We ran r²SCAN on tetragonal Cu2InBTe4 (space group I-4, #82) and found that its volume is 25.9 Å³/atom. When monoclinic Zr2Hf2S7Se (space group Cm, #8) (under an applied pressure of 4 GPa) is calculated with r²SCAN, the unit-cell parameter a is 12.41 Å, the b is 7.258 Å, the c-axis lattice parameter is 7.153 Å, the crystallographic density Dx is 5.291 g/cm3 and the average distance from each atom to its closest neighbor is 2.533 Å. When triclinic Lu4Sc2RhO12 (space group P1, #1) is calculated with PBEsol+DMFT, the largest local d moment surviving at long times in the paramagnet is 1.898 μ_B and the largest instantaneous d-shell magnetic moment is 2.319 μ_B. We ran HSE06 on triclinic ScSeTe (space group P-1, #2) and found that its conduction-band effective mass is 0.43 m_0.